When the (100) surface of La5P4Sb [C2/m] (12.4 Å film) is calculated with r²SCAN+SOC, the electron affinity (EA) is 2.76 eV.
We ran OFR2 on Sc3Fe2RuSi3 [Amm2] and found that its average DOS within approximately ±0.4 eV of the Fermi level is 0.534 states/eV per atom, its spin polarization near the Fermi level is -10.87 % and its largest local spin magnetic moment μ_spin is 0.574 Bohr magnetons.
We ran HSE03 on the neutral point defect Vac_Co (site 1 of 5) in Co5NiAg2 [Cm] (24-atom supercell) and found that its average DOS within approximately ±0.4 eV of the Fermi level is 0.321 states/eV per atom, its spin polarization near the Fermi level is -30.66 %, its total spin moment ms of the cell is 30.2 Bohr magnetons and its largest local spin magnetic moment μ_spin is 2.153 Bohr magnetons.
When a nanosheet of Bi2S2Te [R-3m] (layer count 2) is calculated with r²SCAN+rVV10, the calculated band-gap energy is 1.48 eV.
We ran hybrid DFT (HSE06) on the (110) surface plane of Ba2GaSn6 [Fm-3m] (t_film = 10.8 Å) (remark: doubtful: the cell's symmetry or starting geometry may have kept it from a lower structure) and found that its vacuum work function is 3.54 eV.
When the neutral point defect Vac_Al in CuAlSe2 [P4_2/m] (32-atom supercell, referenced to the pure elements) is calculated with DFT (r2SCAN) (remark: doubtful: the cell, or its vacuum, may be too small for this result), the formation enthalpy is 3.34 eV.
We ran r²SCAN+SOC on the neutral point defect Vac_Ga (next to 4 P) in Ga8P3As3Sb2 [Amm2] (32-atom supercell, referenced to the pure elements) (remark: doubtful: it includes the strain energy of another functional's geometry) and found that its formation enthalpy is 3.95 eV.
When Rh3Ni2Pt2 [Cmcm] is calculated with DFT-PBEsol, the formation enthalpy is -0.01 eV atom⁻¹.
When a nanosheet of BiSb3Te6 [Pm] (1L) is calculated with DFT (LDA), the valence band maximum below the vacuum level is 5.25 eV.
We ran DFT (LDA) on the (100) surface plane of Cd2HgSSe2 [I-4m2] (t_film = 4.3 Å) and found that its valence band maximum below the vacuum level is 5.74 eV.
We ran HISS on the point defect C_O (6-fold site) in SrCu2O3 [Cmmm] (5.56% C-doped) (remark: doubtful: the cell isn't fully relaxed) and found that its average DOS within approximately ±0.4 eV of the Fermi level is 0.187 states/eV per atom.
We ran DFT (r2SCAN) on YPo [Fm-3m] and found that its average DOS within approximately ±0.2 eV of the Fermi level is 0.671 states/eV per atom and its Fermi-surface average of vF is 6.998 10⁵ m/s.
We ran DFT (r2SCAN) on the (010) surface plane of Cu2ZnSiS3Se [Cm] (t_film = 14.8 Å) and found that its calculated lowest direct bandgap is 1.799 eV.
We ran HISS on the (010) surface plane of ordered Mg0.25Zn0.75S [Cm] (t_film = 7.7 Å) and found that its valence band maximum below the vacuum level is 7.35 eV.
When the point defect Y_Hf in HfNb3O6 [R-3] (substitution level 1/4) is calculated with DFT-PBEsol (remark: doubtful: two programs disagree under PBEsol), the substitution energy E_sub is 0.32 eV.
We ran hybrid DFT (HSE06) on Cd4ZnSe3S2 [C2] and found that its ΔH_mix relative to Cd4ZnS5 (I-4) and Cd4ZnSe5 (I-4) is 3.785 meV atom⁻¹.
When the (100) surface plane of ordered Mg0.75Zn0.25O [P4/nmm] (t_film = 7.5 Å) is calculated with hybrid DFT (HSE06), the valence band maximum below the vacuum level is 5.16 eV.
When the neutral point defect Vac_Ni in Ca2Ni2Zn [Immm] (40-atom supercell, referenced to the pure elements) is calculated with r²SCAN+rVV10, the formation enthalpy is 0.76 eV.
We ran OFR2 on the point defect S_As (site 1 of 3) in Ga7BAs4Sb4 [Amm2] (substitution level 1/8) (remark: doubtful: it includes the strain energy of another functional's geometry) and found that its substitution energy E_sub is 0.27 eV.
We ran DFT (r2SCAN) on the (100) surface of Ti2Ta5 [I4/mmm] (8.2 Å film) and found that its average DOS within approximately ±0.2 eV of the Fermi level is 1.114 states/eV per atom.
When K2Y4Cu4Se9 [C2/m] is calculated with DFT (r2SCAN), the lattice constant a is 14.24 Å, the unit-cell parameter b is 4.101 Å and the unit-cell edge length c is 16.48 Å.
We ran PBEsol+SOC on the point defect As_Sn in ordered Ta0.5Nb0.5Sn2 [I4/mcm] (substitution level 1/16) (remark: doubtful: it includes the strain energy of another functional's geometry) and found that its substitution energy E_sub is -0.22 eV.
When the (110) surface plane of BaYAg2 [P4/mmm] (t_film = 8.0 Å) is calculated with DFT-PBEsol, the surface energy is 0.73 J/m².
We ran PET-OMat-S (machine-learned potential) on WPd4 [I4/m] (remark: without LO-TO splitting) and found that its highest optical phonon frequency at Γ is 211 cm⁻¹.
We ran DFT (LDA) on the (11-20) surface of Ca2SnTe3 [P-3m1] (6.7 Å film) and found that its electron affinity (EA) is 4.05 eV.
We ran HISS+SOC on the (100) surface plane of YAgS2 [C2/m] (t_film = 13.0 Å) and found that its valence band maximum below the vacuum level is 5.79 eV.
When the (10-10) surface plane of Ba2PdSn6 [P-3m1] (t_film = 11.9 Å) is calculated with hybrid DFT (HSE06), the calculated band-gap energy is 0.00 eV.
When Fe6AlGa2B6 [C2/m] is calculated with DFT-PBEsol, the net spin moment is 0.49 Bohr magnetons per atom.
We ran revTPSS on Mg3SiO [Imma] (remark: doubtful: it includes the strain energy of another functional's geometry) and found that its formation enthalpy is -1.07 eV atom⁻¹.
When Cr2Ru [Fd-3m] is calculated with WC, the average DOS within approximately ±0.4 eV of the Fermi level is 0.820 states/eV per atom.
We ran r²SCAN+SOC on ScPdP [Pnma] (remark: doubtful: it includes the strain energy of another functional's geometry) and found that its formation enthalpy is -1.35 eV atom⁻¹.
We ran MACE-MPA-0 (machine-learned potential) on Pt3Ni2Au [P4/mmm] (remark: without LO-TO splitting) and found that its highest optical phonon frequency at Γ is 229 cm⁻¹.